Computed values

(101) surface of α-cristobalite SiO2 at a coverage of 4.9 NH2 nm⁻², aniline adsorbed, lateral cell area 1.63 nm², under 10 Pa of gas / transition-state theory on ωB97M-V//r2SCAN+rVV10 (remark: not checked against measurements; the slab has a lower form; the surface is metastable, as it has a lower form) / common logarithm of the fraction of sites occupied by the intact molecule at equilibrium at 250 °C, disregarding reactions -6.5